Simulation summary

TiMoSi4 (Cccm); DFT (r2SCAN); volumetric mass density 5.22 g/cm^3; atomization energy per atom 5.26 eV/atom; total density of states (TDOS) at E<sub>F</sub> 0.476 per eV per atom
AsCaCo<sub>6</sub>Hf<sub>6</sub>PtSb<sub>7</sub>Ti (R3m, rhombohedral); DFT (r2SCAN); volumetric mass density 9.88 g/cm^3
BaPt<sub>3</sub>Zn<sub>2</sub> (P6/mmm, hexagonal); DFT (r2SCAN); volumetric mass density 12.56 g/cm^3; signed distance to the hull of all other phases (positive above) -71 meV/atom; atomization energy per atom 4.45 eV/atom; total density of states (TDOS) at E<sub>F</sub> 0.31 per eV per atom
Ag<sub>2</sub>BeSiTe<sub>4</sub> (I-4, tetragonal); r2SCAN+rVV10; volumetric mass density 5.74 g/cm^3; signed distance to the hull of all other phases (positive above) 4 meV/atom; atomization energy per atom 3.31 eV/atom
BaMoO<sub>3</sub> (P6<sub>3</sub>/mmc, hexagonal); DFT (r2SCAN); volumetric mass density 6.72 g/cm^3; signed distance to the hull of all other phases (positive above) 36 meV/atom [expt.: BaMoO3 (perovskite type, Pm-3m): density = 7.079 g/cm³ (X-ray cell volume)]
Al<sub>4</sub>Ga<sub>3</sub>I<sub>16</sub>Tl (P2, monoclinic); DFT (r2SCAN); volumetric mass density 4.18 g/cm^3; signed distance to the hull of all other phases (positive above) 6 meV/atom; atomization energy per atom 2.57 eV/atom
RbKBaYSe3I (P21/m); DFT (r2SCAN); volumetric mass density 4.22 g/cm^3; signed distance to the hull of all other phases (positive above) 82 meV/atom; atomization energy per atom 4.05 eV/atom
Heusler Pd<sub>2</sub>SnY; DFT (PBEsol); volumetric mass density 9.31 g/cm^3; signed distance to the hull of all other phases (positive above) 21 meV/atom; total density of states (TDOS) at E<sub>F</sub> 0.48 per eV per atom
Tl4OsO5 (I4); rev-vdW-DF2; volumetric mass density 9.18 g/cm^3; signed distance to the hull of all other phases (positive above) 65 meV/atom
AsN<sub>3</sub>Zn<sub>2</sub> (Cmc2<sub>1</sub>, orthorhombic); DFT (r2SCAN); volumetric mass density 5.97 g/cm^3; signed distance to the hull of all other phases (positive above) 3 meV/atom; atomization energy per atom 3.46 eV/atom
PdPtS3 (P-1); r2SCAN+rVV10; volumetric mass density 6.36 g/cm^3; atomization energy per atom 4.22 eV/atom; total density of states (TDOS) at E<sub>F</sub> 0.204 per eV per atom
Ge<sub>2</sub>Te<sub>3</sub> (P-31m, trigonal); DFT (r2SCAN); volumetric mass density 5.69 g/cm^3; signed distance to the hull of all other phases (positive above) 25 meV/atom; atomization energy per atom 2.95 eV/atom; total density of states (TDOS) at E<sub>F</sub> 0.42 per eV per atom
CaFe<sub>3</sub>NiP<sub>12</sub> (R-3, rhombohedral); DFT (r2SCAN); volumetric mass density 4.50 g/cm^3; signed distance to the hull of all other phases (positive above) -21 meV/atom; atomization energy per atom 4.14 eV/atom; total density of states (TDOS) at E<sub>F</sub> 0.02 per eV per atom
AsInSi (Imm2, orthorhombic); r2SCAN+rVV10; volumetric mass density 4.80 g/cm^3; signed distance to the hull of all other phases (positive above) 93 meV/atom; atomization energy per atom 3.66 eV/atom
Ho<sub>2</sub>Pt (Pnma, orthorhombic); DFT (r2SCAN); volumetric mass density 11.98 g/cm^3; signed distance to the hull of all other phases (positive above) -27 meV/atom; total density of states (TDOS) at E<sub>F</sub> 0.86 per eV per atom
fcc Co; DFT (r2SCAN); volumetric mass density 9.03 g/cm^3; signed distance to the hull of all other phases (positive above) 6 meV/atom; atomization energy per atom 4.73 eV/atom; total density of states (TDOS) at E<sub>F</sub> 0.62 per eV per atom [expt.: density = 8.65 g/cm³ (fcc (A1), 293 K), cohesive energy = 440 kJ/mol (fcc, heat of atomization at 298 K)]
YPd2B2C (I4/mmm); DFT (r2SCAN); volumetric mass density 7.33 g/cm^3; signed distance to the hull of all other phases (positive above) 64 meV/atom; atomization energy per atom 5.94 eV/atom; total density of states (TDOS) at E<sub>F</sub> 0.47 per eV per atom
MnP-type IrSi (Pnma); DFT (PBEsol); volumetric mass density 13.07 g/cm^3; signed distance to the hull of all other phases (positive above) -36 meV/atom; total density of states (TDOS) at E<sub>F</sub> 0.37 per eV per atom [expt.: density = 13.067 g/cm³ (MnP type, X-ray density)]
Cd<sub>2</sub>Hf<sub>7</sub>O<sub>16</sub> (R-3, rhombohedral); DFT (r2SCAN); volumetric mass density 9.42 g/cm^3; signed distance to the hull of all other phases (positive above) 48 meV/atom; atomization energy per atom 7.03 eV/atom
H<sub>2</sub>N<sub>6</sub>Zr<sub>7</sub> (P6<sub>3</sub>/mmc, hexagonal); DFT (r2SCAN); volumetric mass density 7.01 g/cm^3; signed distance to the hull of all other phases (positive above) 10 meV/atom; atomization energy per atom 6.56 eV/atom; total density of states (TDOS) at E<sub>F</sub> 0.12 per eV per atom
YWN3 (R-3); DFT (r2SCAN); volumetric mass density 8.16 g/cm^3; signed distance to the hull of all other phases (positive above) 130 meV/atom; atomization energy per atom 6.38 eV/atom
Co<sub>6</sub>GeMn<sub>5</sub> (Immm, orthorhombic); DFT (r2SCAN); volumetric mass density 8.46 g/cm^3; signed distance to the hull of all other phases (positive above) 45 meV/atom; atomization energy per atom 4.19 eV/atom; total density of states (TDOS) at E<sub>F</sub> 0.52 per eV per atom
O<sub>6</sub>Sb<sub>2</sub>Zn (P4<sub>2</sub>/mnm, tetragonal); DFT (r2SCAN); volumetric mass density 6.60 g/cm^3; signed distance to the hull of all other phases (positive above) -117 meV/atom; atomization energy per atom 4.23 eV/atom [expt.: density = 6.64 g/cm³ (ordonezite)]
Ca<sub>3</sub>CdO<sub>8</sub> (R-3, rhombohedral); DFT (r2SCAN); volumetric mass density 3.83 g/cm^3; signed distance to the hull of all other phases (positive above) 93 meV/atom; atomization energy per atom 4.25 eV/atom